{"formula": "gaseous SiMeF3", "case": "name: trifluoro(methyl)silane", "xc": "binary-encounter-Bethe (BEB) theory on G0W0 levels//ωB97X-D3(BJ)", "remark": "not checked against measurements", "total electron ionization cross section at 200 eV [Å²]": 7.41, "total electron ionization cross section at 500 eV [Å²]": 4.74, "total electron ionization cross section at 1000 eV [Å²]": 2.98}
{"formula": "gaseous TaF3Cl2", "case": "name: dichlorotrifluorotantalum", "xc": "binary-encounter-Bethe (BEB) theory on G0W0 levels//ωB97X-D3(BJ)", "remark": "not checked against measurements", "total electron ionization cross section at 200 eV [Å²]": 11.3, "total electron ionization cross section at 500 eV [Å²]": 7.02, "total electron ionization cross section at 1000 eV [Å²]": 4.36}
{"formula": "gaseous C3H8", "case": "name: propane", "xc": "binary-encounter-Bethe (BEB) theory on G0W0 levels//ωB97X-D3(BJ)", "remark": "not checked against measurements", "total electron ionization cross section at 200 eV [Å²]": 7.00, "total electron ionization cross section at 500 eV [Å²]": 4.06, "total electron ionization cross section at 1000 eV [Å²]": 2.45}
{"formula": "gaseous InCl3", "case": "name: indium trichloride", "xc": "binary-encounter-Bethe (BEB) theory on G0W0 levels//ωB97X-D3(BJ)", "remark": "not checked against measurements", "total electron ionization cross section at 200 eV [Å²]": 10.5, "total electron ionization cross section at 500 eV [Å²]": 6.26, "total electron ionization cross section at 1000 eV [Å²]": 3.82}
{"formula": "gaseous CF3COOH", "case": "name: trifluoroacetic acid", "xc": "binary-encounter-Bethe (BEB) theory on G0W0 levels//ωB97X-D3(BJ)", "remark": "not checked against measurements", "total electron ionization cross section at 200 eV [Å²]": 8.75, "total electron ionization cross section at 500 eV [Å²]": 5.74, "total electron ionization cross section at 1000 eV [Å²]": 3.65}
{"formula": "gaseous PtF6", "case": "name: platinum hexafluoride", "xc": "binary-encounter-Bethe (BEB) theory on G0W0 levels//ωB97X-D3(BJ)", "remark": "not checked against measurements", "total electron ionization cross section at 200 eV [Å²]": 11.0, "total electron ionization cross section at 500 eV [Å²]": 7.36, "total electron ionization cross section at 1000 eV [Å²]": 4.72}
{"formula": "gaseous ZrF4(NCMe)", "case": "name: (acetonitrile)tetrafluorozirconium", "xc": "binary-encounter-Bethe (BEB) theory on G0W0 levels//ωB97X-D3(BJ)", "remark": "not checked against measurements", "total electron ionization cross section at 200 eV [Å²]": 12.9, "total electron ionization cross section at 500 eV [Å²]": 8.25, "total electron ionization cross section at 1000 eV [Å²]": 5.19}